low-density a-InGaZnO<sub>4</sub> model with ρ = 5.53 g·cm⁻³, Ga atom (bonded to 5 O at 1.88 to 2.00 Å), undefected host, quenched structure no. 4
functional: LAK on r²SCAN geometries
remark: such values missed their lab check; a learned potential made the glass; the sign means little, as η is near 1
⁷¹Ga QCC (C_Q): 6.2 MHz

amorphous SiO<sub>2</sub> surface at a coverage of 4.1 OH per nm², N atom (in a molecule with no bond to the surface; bonded to 2 C and Si) of intact adsorbed SiH2(NEt2)2, adsorbed at a surface density of 0.69 × 10¹⁴ per cm²
functional: HSE06 ΔSCF on r²SCAN+rVV10 geometries
remark: its lab check passed, but had no case like this; one small patch, and a learned potential made the glass; the surface is metastable, as it has a lower form
nitrogen 1s ionisation energy referred to the adsorbate-free surface's vacuum level after calibration against a single measured line: 403.52 eV